Simulation summary

r²SCAN+rVV10 run on RbAs₄O₆I [#191] finished: volume = 18.6 Å³ per atom